OH⁻-mediated Ge–Si bond scission in the SiGe model cluster GeH(OH)₂-SiH₃ in water (3 additional explicit H₂O, etchant at 1 mol L⁻¹, associative reaction path) was studied in r²SCAN-D4/SMD//B3LYP-D4 (remark: this method missed its lab check), where its Gibbs free energy of the reactant complex relative to the separated reactants at 25 °C equals 6.2 kJ/mol, its Gibbs energy of activation for TS1 measured from the separated reactants (Ge-O formation and H transfer, 25 °C) equals 21.3 kJ/mol, its ΔG of the first intermediate (adduct) vs. separated reactants at 25 °C equals 18.8 kJ/mol, its Gibbs energy of the Ge–Si cleavage transition state (TS2) at 25 °C measured from the reactants at infinite separation equals 78.9 kJ/mol, its Gibbs free energy of the second intermediate (bond cleaved, new group on the central atom) relative to the separated reactants at 25 °C equals 64.8 kJ/mol and its Gibbs energy ΔG of transition state 3 (hydrogen transfer step) with respect to infinitely separated reactants at 25 °C equals 63.9 kJ/mol.
Within LC-ωPBE-D3(BJ)/SMD//B3LYP-D4, the aqueous cleavage of the Si-O bond of SiF3-OSi(OH)3 (a cluster model of SiO2) by F⁻ (3 further explicit waters, etchant at 1 mol/L, associative path) (remark: this method missed its lab check) is found to have a Gibbs free energy of the reactant complex relative to the separated reactants at 25 °C of 21.6 kJ/mol, a ΔG of the first intermediate (adduct) vs. separated reactants at 25 °C of -35.9 kJ/mol, a G_rel(TS2) at 25 °C (Si–O bond making, isolated reactants = 0) of -5.7 kJ/mol, a G(INT2, adduct) − G(separated reactants) at 25 °C of -26.0 kJ/mol, a Gibbs free energy of TS3 (3 H transfers) relative to the separated reactants at 25 °C of 2.0 kJ/mol and a G(INT3, adduct) − G(separated reactants) at 25 °C of -7.2 kJ/mol.
Within PBE0-D3(BJ)/SMD//B3LYP-D4, Ge–H bond cleavage by F⁻ in the germanium cluster model Ge(GeH₃)(OH)₂–H in aqueous solution (3 additional explicit H₂O, etchant at 1 mol L⁻¹, associative reaction path) (remark: this method missed its lab check) is found to have a Gibbs free energy of the reactant complex relative to the separated reactants at 25 °C of 25.9 kJ/mol, a Gibbs free energy of the first transition state (Ge-F bond formation) relative to the separated reactants at 25 °C of 50.7 kJ/mol, a ΔG of the first intermediate (adduct) vs. separated reactants at 25 °C of 47.0 kJ/mol, a Gibbs energy of the Ge–H cleavage transition state (TS2) at 25 °C measured from the reactants at infinite separation of 127.5 kJ/mol, a Gibbs free energy of the second intermediate (bond cleaved, new group on the central atom) relative to the separated reactants at 25 °C of 126.7 kJ/mol and a Gibbs free energy of TS3 (2 H transfers) relative to the separated reactants at 25 °C of 137.0 kJ/mol.
Si-Si scission by HF₂⁻(aq) (Si model cluster: Si(SiH₃)₂(OH)-SiH₃) (6 additional explicit H₂O, etchant at 1 mol L⁻¹, associative reaction path) was studied in ωB97M-V/C-PCM//B3LYP-D4 (remark: this method missed its lab check), where its Gibbs free energy of the reactant complex relative to the separated reactants at 25 °C equals 17.2 kJ/mol, its Gibbs free energy of the first transition state (Si-F bond formation) relative to the separated reactants at 25 °C equals 61.6 kJ/mol, its relative Gibbs energy of the intermediate adduct (25 °C, separated reactants taken as zero) equals 49.6 kJ/mol, its G(TS2) − G(separated reactants) for Si–Si cleavage with H transfer at 25 °C equals 81.5 kJ/mol and its product-complex free energy at 25 °C, referenced to the free reactants equals -86.9 kJ/mol.
the aqueous cleavage of the Si-Si bond of SiH(OSiH3)(SiH3)-SiH3 (a cluster model of silicon's native oxide) by OH⁻ (3 further explicit waters, etchant at 1 mol/L, associative path) was studied in r²SCAN-D4/SMD//B3LYP-D4 (remark: this method missed its lab check), where its Gibbs free energy of the reactant complex relative to the separated reactants at 25 °C equals 32.0 kJ/mol, its ΔG of the first intermediate (adduct) vs. separated reactants at 25 °C equals 11.5 kJ/mol, its G(TS2) − G(separated reactants) for the Si–Si bond-breaking step at 25 °C equals 25.3 kJ/mol, its Gibbs free energy of the second intermediate (bond cleaved, new group on the central atom) relative to the separated reactants at 25 °C equals 4.7 kJ/mol, its Gibbs energy ΔG of transition state 3 (hydrogen transfer step) with respect to infinitely separated reactants at 25 °C equals -2.4 kJ/mol and its product-complex free energy at 25 °C, referenced to the free reactants equals -99.7 kJ/mol.
the reaction of H₂PO₄⁻(aq) with the low-k SiOCH model cluster Si(CH₃)₃-OSiH₃ that cleaves the Si–O bond (3 additional explicit water molecules, 1 M etchant, direct pathway without adduct formation) was studied in PBE0-D3(BJ)/SMD//B3LYP-D4 (remark: this method missed its lab check), where its Gibbs free energy of the reactant complex relative to the separated reactants at 25 °C equals 19.3 kJ/mol, its Gibbs energy of the transition state relative to the separated reactants (Si-O forms and Si-O breaks, 25 °C) equals 119.5 kJ/mol and its product-complex free energy at 25 °C, referenced to the free reactants equals 10.3 kJ/mol.
the aqueous cleavage of the Si-O bond of Si(NH2)3-OSiH3 (a cluster model of silicon oxynitride) by HF2⁻ (3 further explicit waters, etchant at 1 mol/L, associative path) was studied in ωB97M-V/SMD//B3LYP-D4 (remark: this method missed its lab check), where its Gibbs free energy of the reactant complex relative to the separated reactants at 25 °C equals 23.4 kJ/mol, its Gibbs free energy of the first transition state (Si-F bond formation) relative to the separated reactants at 25 °C equals 29.8 kJ/mol, its ΔG of the first intermediate (adduct) vs. separated reactants at 25 °C equals -33.4 kJ/mol, its ΔG(TS2, 2 H transfers) vs. separated reactants at 25 °C equals 40.1 kJ/mol, its G(INT2, adduct) − G(separated reactants) at 25 °C equals 34.9 kJ/mol and its G(TS3, Si-O breaking + H transfer) − G(separated reactants) at 25 °C equals 49.4 kJ/mol.
Within LC-ωPBE-D3(BJ)/SMD//B3LYP-D4, the aqueous cleavage of the Si-C bond of Si(OH)3-CH2OH (a cluster model of a low-k film, as made or after a plasma) by OH⁻ (3 additional explicit H₂O, etchant at 1 mol L⁻¹, associative reaction path) (remark: this method missed its lab check) is found to have a Gibbs free energy of the reactant complex relative to the separated reactants at 25 °C of -1.0 kJ/mol, a Gibbs free energy of the first transition state (Si-O bond formation) relative to the separated reactants at 25 °C of 44.8 kJ/mol, a relative Gibbs energy of the intermediate adduct (25 °C, separated reactants taken as zero) of 15.0 kJ/mol, a free energy of the second transition state (Si–C bond breaking and hydrogen transfer) relative to the isolated reactants at 25 °C of 120.3 kJ/mol and a product-complex free energy at 25 °C, referenced to the free reactants of -114.6 kJ/mol.
Within DLPNO-CCSD(T)/CBS//B3LYP-D4 plus ωB97M-V/SMD solvation, Si-O bond cleavage in Si(OH)F₂-OH by HF in aqueous solution (3 additional explicit H₂O, etchant at 1 mol L⁻¹, associative reaction path) (remark: this method missed its lab check) is found to have a Gibbs free energy of the reactant complex relative to the separated reactants at 25 °C of 21.2 kJ/mol, a Gibbs energy of activation for TS1 measured from the separated reactants (Si-F formation and H transfer, 25 °C) of 39.7 kJ/mol, a ΔG of the first intermediate (adduct) vs. separated reactants at 25 °C of 16.6 kJ/mol, a G(TS2) − G(separated reactants) for H transfer at 25 °C of 16.8 kJ/mol, a G(INT2, adduct) − G(separated reactants) at 25 °C of 11.3 kJ/mol and a product-complex free energy at 25 °C, referenced to the free reactants of 15.6 kJ/mol.
Within ωB97M-V/C-PCM//B3LYP-D4, the aqueous cleavage of the Ti-O bond of Ti(OH)2F-OTi(OH)3 (a cluster model of TiO2) by HF with H3O⁺ (3 further explicit waters, etchant at 1 mol/L, its parts already together, a path on which the metal first binds the new group) (remark: this method missed its lab check; includes the metal's uptake of water; the metal may hold too few waters; forms with a further bridge, which can be much lower, were left out) is found to have a Gibbs free energy of the reactant complex relative to the separated reactants at 25 °C of 10.7 kJ/mol, a relative Gibbs energy of intermediate 1 (bond intact, new group other than H2O on the metal center, 25 °C, separated reactants = 0) of -83.4 kJ/mol, a G(TS2) − G(separated reactants) for H transfer at 25 °C of -36.4 kJ/mol, a free energy of intermediate 2, with the bond unbroken and a new non-aqua ligand on the metal centre, relative to the isolated reactants at 25 °C of -51.3 kJ/mol, a ΔG(TS3, Ti–O cleavage) vs. separated reactants at 25 °C of -14.6 kJ/mol and a product-complex free energy at 25 °C, referenced to the free reactants of -44.9 kJ/mol.
Within r²SCAN-D4/SMD//B3LYP-D4, the aqueous cleavage of the Si-C bond of SiF-CH2 at a corner of the cage Si4(CH2)6, whose other corners bear H (a cluster model of SiC) by F⁻ (3 additional explicit H₂O, etchant at 1 mol L⁻¹, associative reaction path) (remark: this method missed its lab check) is found to have a Gibbs free energy of the reactant complex relative to the separated reactants at 25 °C of 33.3 kJ/mol, a Gibbs free energy of the first transition state (Si-F bond formation) relative to the separated reactants at 25 °C of 93.7 kJ/mol, a relative Gibbs energy of the intermediate adduct (25 °C, separated reactants taken as zero) of 89.3 kJ/mol, a G_rel of TS2 (Si–C scission + 2 H transfers, 25 °C, zero at isolated reactants) of 155.2 kJ/mol and a product-complex free energy at 25 °C, referenced to the free reactants of -30.3 kJ/mol.
Within LC-ωPBE-D3(BJ)/SMD//B3LYP-D4, HF₂⁻-mediated Sc–N bond scission in the ScN model cluster Sc(OH)₂(H₂O)-NHSc(OH)₂(H₂O) in water (microsolvated by 3 extra waters, 1 mol/L etchant, metal binds the entering ligand first) (remark: this method missed its lab check; includes the metal's uptake of water; the metal may hold too few waters; forms with a further bridge, which can be much lower, were left out) is found to have a Gibbs free energy of the reactant complex relative to the separated reactants at 25 °C of -66.2 kJ/mol, a Gibbs free energy of the first transition state (Sc-F bond formation) relative to the separated reactants at 25 °C of -43.2 kJ/mol, a relative Gibbs energy of intermediate 1 (bond intact, new group other than H2O on the metal center, 25 °C, separated reactants = 0) of -97.0 kJ/mol, a G_rel(TS2) at 25 °C (Sc–F bond making, isolated reactants = 0) of -55.1 kJ/mol, a free energy of intermediate 2, with the bond unbroken and a new non-aqua ligand on the metal centre, relative to the isolated reactants at 25 °C of -116.0 kJ/mol and a G(TS3, Sc-N breaking + H transfer) − G(separated reactants) at 25 °C of -65.9 kJ/mol.
the aqueous oxidation of the Ge-Si bond of GeH2(SiH3)-SiH3 (a cluster model of SiGe) by H2O2 with NH3 (3 further explicit waters, etchant at 1 mol/L, its parts already together, multistep oxidation) was studied in ωB97M-V/SMD//B3LYP-D4 (remark: this method missed its lab check), where its Gibbs free energy of the reactant complex relative to the separated reactants at 25 °C equals 29.1 kJ/mol, its Gibbs free energy of the first transition state (Si-O bond formation) relative to the separated reactants at 25 °C equals 57.7 kJ/mol, its Gibbs free energy of the first intermediate (bond intact) relative to the separated reactants at 25 °C equals 49.5 kJ/mol, its Gibbs energy of the Ge–Si cleavage transition state (TS2) at 25 °C measured from the reactants at infinite separation equals 77.2 kJ/mol, its G(INT2) − G(separated reactants) at 25 °C (bond cleaved, no new bond in its place) equals 52.1 kJ/mol and its product-complex free energy at 25 °C, referenced to the free reactants equals -388.3 kJ/mol.
Within PBE0-D3(BJ)/SMD//B3LYP-D4, the aqueous oxidation of the Ge-Ge bond of GeH2(GeH3)-GeH3 (a cluster model of germanium) by H2O2 with NH3 (+3 explicit H2O, [preassociated etchant] = 1 M, one-step oxidation) (remark: this method missed its lab check) is found to have a Gibbs free energy of the reactant complex relative to the separated reactants at 25 °C of 21.2 kJ/mol, a Gibbs energy of the transition state relative to the separated reactants (2 Ge-O bonds form, Ge-Ge breaks and O-O breaks, 25 °C) of 133.4 kJ/mol and a product-complex free energy at 25 °C, referenced to the free reactants of -303.4 kJ/mol.
Within ωB97M-V/C-PCM//B3LYP-D4, Si–Si scission of Si(SiH₃)F₂-SiH₃ (a cluster representing silicon) by HF in combination with HCl in aqueous medium (with 3 extra water molecules treated explicitly, 1 mol L⁻¹ preassembled etchant, via an associative pathway) (remark: this method missed its lab check) is found to have a Gibbs free energy of the reactant complex relative to the separated reactants at 25 °C of 29.2 kJ/mol, a Gibbs energy of activation for TS1 measured from the separated reactants (Si-F formation and H transfer, 25 °C) of 54.0 kJ/mol, a relative Gibbs energy of the intermediate adduct (25 °C, separated reactants taken as zero) of 56.0 kJ/mol, a G(TS2) − G(separated reactants) for Si–Si cleavage with H transfer at 25 °C of 129.6 kJ/mol and a product-complex free energy at 25 °C, referenced to the free reactants of -98.9 kJ/mol.
Within ωB97M-V/C-PCM//B3LYP-D4, HF₂⁻-induced splitting of the B–O bond in the borosilicate glass model B(OH)F-OSi(OH)₃ under aqueous conditions (3 additional explicit H₂O, etchant at 1 mol L⁻¹, associative reaction path) (remark: this method missed its lab check) is found to have a Gibbs free energy of the reactant complex relative to the separated reactants at 25 °C of 11.1 kJ/mol, a Gibbs free energy of the first transition state (B-F bond formation) relative to the separated reactants at 25 °C of 31.8 kJ/mol, a relative Gibbs energy of the intermediate adduct (25 °C, separated reactants taken as zero) of -24.2 kJ/mol, a free energy at 25 °C of the transition state TS2 for B–O cleavage with 2-fold H transfer relative to the reactants at infinite separation of 29.3 kJ/mol and a product-complex free energy at 25 °C, referenced to the free reactants of -44.3 kJ/mol.